Simulation summary

Formula & Space group & System & expt. & Theory & Result \\
\hline
Al3BNP3 & Cm, #8 & +2% equibiaxial strain in (010) & - & revM06 & onset of strong absorption (10 per μm) 4.349 eV; reflectance at 589 nm 21.15 %; refractive index at 589 nm 2.703; extinction coefficient at 589 nm 0.002; refractive index at 193 nm 3.645; extinction coefficient at 193 nm 1.778 \\
In2Al5P6As & R3m & - & - & PBEsol & onset of strong absorption (10 per μm) 2.701 eV; reflectance at 589 nm 32.55 %; refractive index at 589 nm 3.654; extinction coefficient at 589 nm 0.099; refractive index at 193 nm 1.202; extinction coefficient at 193 nm 2.672 \\
ilmenite ZnSnO3 & - & [11-20]–[0001] shear strain: +1.5% & - & HSE06 & onset of strong absorption (10 per μm) 4.549 eV; reflectance at 589 nm 10.60 %; refractive index at 589 nm 1.965; extinction coefficient at 589 nm 0.000; refractive index at 193 nm 2.164; extinction coefficient at 193 nm 0.415 \\
gamma-GeTe & - & under 2 GPa pressure & GeTe (distorted rock-salt, R3m) at ambient pressure: refractive index = 6 (electronic part, low-frequency (long-wavelength) limit) & LDA & onset of strong absorption (10 per μm) 0.492 eV; reflectance at 589 nm 81.02 %; extinction coefficient at 589 nm 6.592; refractive index at 193 nm 1.709; extinction coefficient at 193 nm 2.185 \\
BaZrO3 & I4/mcm, #140 & [100]–[001] shear strain: +2.25% & - & optPBE-vdW & onset of strong absorption (10 per μm) 4.044 eV; reflectance at 589 nm 15.38 %; refractive index at 589 nm 2.291; extinction coefficient at 589 nm 0.000; refractive index at 193 nm 1.771; extinction coefficient at 193 nm 1.527 \\
4H-SnS2 & - & under 6 GPa pressure & SnS2 (P-3m1) at ambient pressure: refractive index = 2.16 (along c) & r2SCAN+rVV10 & onset of strong absorption (10 per μm) 2.511 eV; reflectance at 589 nm 29.33 %; refractive index at 589 nm 3.361; extinction coefficient at 589 nm 0.056; refractive index at 193 nm 2.647; extinction coefficient at 193 nm 2.684 \\
SiCl4 & I-43m, #217 & - & - & r2SCAN+D3(BJ) & onset of strong absorption (10 per μm) 7.007 eV; reflectance at 589 nm 5.741 %; refractive index at 589 nm 1.630; extinction coefficient at 589 nm 0.000; refractive index at 193 nm 1.963; extinction coefficient at 193 nm 0.000 \\
wurtz-stannite Ag2CdGeS4 & - & - & - & HSE06 & onset of strong absorption (10 per μm) 3.284 eV; reflectance at 589 nm 20.68 %; refractive index at 589 nm 2.665; extinction coefficient at 589 nm 0.076; refractive index at 193 nm 2.350; extinction coefficient at 193 nm 1.374 \\
Rb2AgYF6 & Fm-3m, #225 & - & - & r2SCAN & onset of strong absorption (10 per μm) 6.879 eV; reflectance at 589 nm 4.040 %; refractive index at 589 nm 1.503; extinction coefficient at 589 nm 0.000; refractive index at 193 nm 1.661; extinction coefficient at 193 nm 0.041 \\
AgH2OCl & Pmma & +2% biaxial strain in the (001) plane & - & PBEsol & onset of strong absorption (10 per μm) 3.747 eV; reflectance at 589 nm 12.01 %; refractive index at 589 nm 2.060; extinction coefficient at 589 nm 0.017; refractive index at 193 nm 1.938; extinction coefficient at 193 nm 0.659 \\
Au2InAlSSe3 & P1 & - & - & PBEsol & onset of strong absorption (10 per μm) 2.235 eV; reflectance at 589 nm 35.08 %; refractive index at 589 nm 3.888; extinction coefficient at 589 nm 0.254; refractive index at 193 nm 1.590; extinction coefficient at 193 nm 2.003 \\
C40 MoSi2 & - & uniaxial strain ε = -1% along [11-20] & unstrained MoSi2 (C11b, I4/mmm): refractive index = 4.778 (single crystal, at 1239.8 nm, in the basal plane, ellipsometry) & HSE06 & onset of strong absorption (10 per μm) 1.714 eV; reflectance at 589 nm 50.50 %; refractive index at 589 nm 5.671; extinction coefficient at 589 nm 1.151; refractive index at 193 nm 3.219; extinction coefficient at 193 nm 3.438 \\
CdZnSiO4 & P2/m, #10 & - & - & HSE06 & onset of strong absorption (10 per μm) 4.761 eV; reflectance at 589 nm 10.24 %; refractive index at 589 nm 1.941; extinction coefficient at 589 nm 0.000; refractive index at 193 nm 2.051; extinction coefficient at 193 nm 0.446 \\
Pb2FeH6 & Fm-3m, #225 & - & - & optPBE-vdW & onset of strong absorption (10 per μm) 2.358 eV; reflectance at 589 nm 32.70 %; refractive index at 589 nm 3.650; extinction coefficient at 589 nm 0.273; refractive index at 193 nm 1.143; extinction coefficient at 193 nm 2.612 \\
BaAgPO4 & I-4, #82 & - & - & mBJ & onset of strong absorption (10 per μm) 6.723 eV; reflectance at 589 nm 4.406 %; refractive index at 589 nm 1.531; extinction coefficient at 589 nm 0.000; refractive index at 193 nm 1.753; extinction coefficient at 193 nm 0.067 \\
MgHF & Pmn21, #31 & - & - & WC & onset of strong absorption (10 per μm) 5.362 eV; reflectance at 589 nm 6.575 %; refractive index at 589 nm 1.690; extinction coefficient at 589 nm 0.000; refractive index at 193 nm 2.316; extinction coefficient at 193 nm 1.048 \\